{"compound": "4H-SiC", "space_group": "P63mc", "system": "N on C's site next to O on C's site", "method": "r2SCAN meta-GGA", "transition level above valence band (+3/+2) [eV]": 1.22, "transition level above valence band (+2/+1) [eV]": 1.37, "transition level above valence band (+1/-1) [eV]": 2.45}
{"compound": "Ga1 In1 O4 Zn1", "space_group": "No. 10", "system": "N–vacancy complex (N_{O}–V_{Zn}), alloy in an ordered configuration", "method": "PBE0", "remark": "N_O–v_Zn(+2) can rearrange into a lower defect; the host may rearrange around N_O–v_Zn(+2); the host may rearrange around N_O–v_Zn(+1); N_O–v_Zn can rearrange into a lower defect", "transition level above valence band (+2/+1) [eV]": 2.31}
{"compound": "Ca3 N3 V1", "space_group": "No. 63", "system": "substitutional Si impurity at the N site, 8g site at (0.19, 0.62, 0.25)", "method": "r2SCAN with HSE06 band edges", "transition level above valence band (+1/0) [eV]": 0.33, "transition level below conduction band (+1/0) [eV]": 1.55, "transition level above valence band (0/-1) [eV]": 1.04, "transition level below conduction band (0/-1) [eV]": 0.84}
{"compound": "K2NiF4-type Ca2GeO4", "system": "substitutional Li impurity at the Ca site", "method": "r2SCAN with HSE06 band edges", "transition level above valence band (0/-1) [eV]": 1.05, "transition level below conduction band (0/-1) [eV]": 4.03}